{"formula": "PbFCl-type CaHCl", "sg": "P4/nmm", "xc": "r²SCAN+rVV10", "pressure derivative of the average refractive index (dn/dP) [10⁻³ per GPa]": 10.40, "highest photoelastic stress coefficient [per TPa]": 3.5, "maximum acousto-optic figure of merit M2 for longitudinal waves [10⁻¹⁵ s³/kg]": 7.17}
{"formula": "beta-WP2", "xc": "r²SCAN", "ρel-ph (T = 300 K, lowest-resistivity direction) [μΩ-cm]": 26.28, "ratio of the resistivity along the least conductive direction to that along the most conductive": 1.79, "r2SCAN electron-phonon resistivity at 77 K in the Ziman approximation [μΩ-cm]": 2.99, "temperature coefficient of the phonon-limited resistivity at 300 K in r2SCAN [% per K]": 0.42, "Drude relaxation time at 300 K (r2SCAN) [fs]": 25.8, "Drude plasma frequency calculated with r2SCAN [eV]": 2.37}
{"formula": "GaCuGe2P4", "sg": "P-42m, #111", "case": "temperature: 300", "xc": "r²SCAN", "four-phonon contribution to the total scattering rate of heat-carrying phonons at 300 K (BTE, r2SCAN) [%]": 10, "Λ50 at 300 K (phonon BTE, r2SCAN) [nm]": 395.7, "lattice thermal conductivity enhancement on isotopic purification at 300 K (r2SCAN) [%]": 10.4}
{"formula": "Ba2NI", "sg": "R-3m, #166", "case": "element: Ba", "xc": "PBEsol, harmonic", "wavenumber of the softest Γ-point optical mode from DFT-PBEsol (negative when imaginary) [cm^-1]": 48, "PBEsol wavenumber of the highest mode at q = 0 with no LO-TO correction [cm^-1]": 332, "PBEsol frequency of the softest cell-doubling mode (negative values denote imaginary modes) [cm^-1]": 27, "PBEsol frequency of the most unstable phonon mode (negative, or 0 if no mode is unstable) [cm^-1]": 0, "upper edge of the PBEsol phonon spectrum [cm^-1]": 385, "mean vibrational frequency calculated with the PBEsol functional [cm^-1]": 111}
{"formula": "Al3Pt2Si", "sg": "Pn-3m, #224", "xc": "r²SCAN", "density [g/cm^3]": 8.29, "energy above the convex hull of competing phases [meV atom⁻¹]": 8, "energy of cohesion [eV atom⁻¹]": 5.36, "Fermi-level density of states [per eV per atom]": 0.31}
{"formula": "Co2NiTeO6", "sg": "R-3, #148", "xc": "r²SCAN+U", "E_f [eV atom⁻¹]": -1.2}
{"formula": "Cd2LiBrCl4", "sg": "P-3m1, #164", "xc": "r²SCAN+D4", "theoretical smallest direct gap [eV]": 3.64}
{"formula": "NbSe2I2", "sg": "C2/m, #12", "case": "start: r²SCAN", "xc": "G0W0@r²SCAN", "smallest direct quasiparticle gap from G0W0 on top of r2SCAN [eV]": 2.06, "difference between the direct and fundamental band gaps (G0W0 from r2SCAN) [eV]": 0.05}
{"formula": "GaLiO2", "sg": "Pmc21, #26", "xc": "HSE06", "net spin moment [μB per atom]": 0.0}
{"formula": "BaTeO3", "sg": "Pm-3m, #221", "xc": "r²SCAN+rVV10", "net spin moment [μB per atom]": 0.0}
{"formula": "Sc2ZrN3", "sg": "P4/nmm", "xc": "r²SCAN", "E_f [eV atom⁻¹]": -2.1}
{"formula": "Ti2CP", "sg": "P63/mmc, #194", "xc": "r²SCAN", "density [g/cm^3]": 4.57, "energy above the convex hull of competing phases [meV atom⁻¹]": 20, "energy of cohesion [eV atom⁻¹]": 6.22, "Fermi-level density of states [per eV per atom]": 0.61}
{"formula": "ThSbTe", "sg": "P4/nmm", "xc": "r²SCAN+rVV10", "E_f [eV atom⁻¹]": -1.2}
{"formula": "MgIn2Te3I2", "sg": "P3m1", "xc": "r²SCAN+rVV10", "m*_DOS,e [m0]": 1.41, "lightest principal electron mass [m0]": 0.40, "m*e along the heaviest axis [m0]": 2.48, "vertical energy gap from the conduction band edge to the next band up [eV]": 0.45, "hole DOS mass [m0]": 4.06, "smallest principal effective mass of holes [m0]": 0.41}
{"formula": "BeIn2F4", "sg": "P21/m", "xc": "r²SCAN", "density [g/cm^3]": 4.19, "energy of cohesion [eV atom⁻¹]": 4.28}
{"formula": "Ti2LuNaO6", "sg": "R3, #146", "xc": "HSE06", "net spin moment [μB per atom]": 0.0}
{"formula": "Sn4SrTe5", "sg": "I4/m, #87", "case": "temperature: 600", "xc": "self-consistent phonons (a learned potential corrected by r²SCAN+rVV10, on DFT's structure as the potential relaxed it when warm)", "minimum static SCPH frequency in the supercell at 600 K with a machine-learned potential corrected to r2SCAN [cm^-1]": 19, "static-limit frequency of the lowest-lying mode that doubles the unit cell, from SCPH at 600 K with a machine-learned potential corrected to the r2SCAN level [cm^-1]": 26, "static frequency of the lowest-lying zone-centre optic mode at 600 K by SCPH with an interatomic potential corrected to the r2SCAN level [cm^-1]": 36, "lowest optical phonon frequency at q = 0 in the static limit, if the mode is polar, at 600 K from SCPH with a machine-learned potential corrected to r2SCAN [cm^-1]": 36, "anharmonicity measure σ at 600 K from SCPH with an r2SCAN+rVV10-corrected potential": 0.48, "volume at 600 K from SCPH with an r2SCAN-corrected machine-learned potential [A^3/atom]": 34.19}
{"formula": "Pr3Sc2Ga3O12", "sg": "Ia-3d", "xc": "HSE06", "remark": "4f levels left out", "theoretical VBM–CBM gap [eV]": 4.9}
{"formula": "KCuTe2", "sg": "P4/nmm", "xc": "r²SCAN+rVV10", "lowest plasma energy Ep over electric-field directions [eV]": 0.21, "α_sol (flat surface) [%]": 43, "plasmonic quality factor −ε1/ε2 at 633 nm": 1.32, "reflectance (633 nm) [%]": 61}
{"formula": "Heusler AlHfCu2", "xc": "r²SCAN", "line resistivity at 8 nm linewidth and 300 K (square cross-section, r2SCAN) [μΩ-cm]": 22.5}
{"formula": "BeTeCl2", "sg": "I-4m2, #119", "xc": "r²SCAN+rVV10", "density [g/cm^3]": 3.78, "energy above the convex hull of competing phases [meV atom⁻¹]": 55, "energy of cohesion [eV atom⁻¹]": 3.48, "Fermi-level density of states [per eV per atom]": 0.13}
{"formula": "SnCdNa2", "sg": "P4/nmm, #129", "xc": "r²SCAN+rVV10", "E_f [eV atom⁻¹]": -0.2}
{"formula": "Pd2NbLi3", "sg": "P4/mmm, #123", "xc": "r²SCAN, from the optical spectrum", "ħω_p (Drude) [eV]": 5.20}
{"formula": "Ca3Se2O6Cl2", "sg": "C2/m, #12", "xc": "r²SCAN", "electronic part of the relative permittivity at the r²SCAN level": 2.91}
{"formula": "BiTl2KCl6", "sg": "R-3, #148", "xc": "HSE06", "theoretical VBM–CBM gap [eV]": 4.7}
{"formula": "Zn2Ni2Ca", "sg": "I4/mmm, #139", "xc": "PBEsol", "net spin moment [μB per atom]": 0.0}
{"formula": "ScLaGe", "sg": "I4/mmm, #139", "xc": "r²SCAN+rVV10", "largest plasma energy ħω_p along any direction [eV]": 2.38, "plasma frequency anisotropy ωp,mid/ωp,min": 1.7}
{"formula": "BeZnSe2", "sg": "I-42d, #122", "xc": "HSE06", "theoretical smallest direct gap [eV]": 3.61}
{"formula": "BiLaS3", "sg": "Pnma, #62", "xc": "r²SCAN", "net spin moment [μB per atom]": 0.0}
{"formula": "ReB2C", "sg": "C2/m, #12", "xc": "r²SCAN", "density [g/cm^3]": 10.02, "energy above the convex hull of competing phases [meV atom⁻¹]": 1030, "energy of cohesion [eV atom⁻¹]": 6.20, "Fermi-level density of states [per eV per atom]": 0.31}
{"formula": "CaZn2As2", "sg": "P-3m1", "case": "temperature: 300, grain: 50", "xc": "Boltzmann equation in PET-MAD (on a structure that the potential relaxed and DFT didn't)", "phonon mean free path at 50% cumulative lattice thermal conductivity at 300 K (BTE, machine-learning potential) [nm]": 35.0, "mean LTC in 50 nm grains at 300 K from Boltzmann transport calculations using a machine-learned force field [W/(m K)]": 2.5}
{"formula": "BiTl3Li", "sg": "I4mm, #107", "xc": "r²SCAN+rVV10", "E_f [eV atom⁻¹]": -0.1}